{"compound": "Li4AlGa3Se8", "space_group": "I-4m2, no. 119", "method": "LDA", "remark": "doubtful: it includes the strain energy of another functional's geometry", "ΔEf [eV atom⁻¹]": -0.91}
{"compound": "NbMoSe4", "space_group": "C2/m, no. 12", "method": "PET-OMat-S (machine-learned potential)", "remark": "doubtful: it includes the strain energy of another functional's geometry", "ΔEf [eV atom⁻¹]": -0.75}
{"compound": "BaPd2SnSb", "space_group": "P21/m, no. 11", "method": "HSE06", "remark": "doubtful: it includes the strain energy of another functional's geometry", "ΔEf [eV atom⁻¹]": -0.92}
{"compound": "W4SnS10", "space_group": "Cm, no. 8", "method": "HSE06+D3(BJ)", "remark": "doubtful: it includes the strain energy of another functional's geometry", "ΔEf [eV atom⁻¹]": -0.75}
{"compound": "CuCd2InS4", "space_group": "I-42m", "method": "HSE06", "ΔEf [eV atom⁻¹]": -0.68}
{"compound": "Sr2Bi3", "space_group": "Immm", "method": "PET-MAD-S 1.6 (machine-learned potential)", "ΔEf [eV atom⁻¹]": -0.86}
{"compound": "BaIrRh2In4", "space_group": "R-3m", "method": "r2SCAN+SOC", "remark": "doubtful: it includes the strain energy of another functional's geometry", "ΔEf [eV atom⁻¹]": -0.41}
{"compound": "Co6Ga5Ge", "space_group": "Cmmm, no. 65", "method": "PBEsol", "ΔEf [eV atom⁻¹]": -0.30}